DFT results

Q: What does mBEEF give for Br3ClCsOV [P1, No. 1]?
A: The energy of mixing from CsVOCl4 and CsVOBr4 in the C2 structure is -0.751 meV/atom.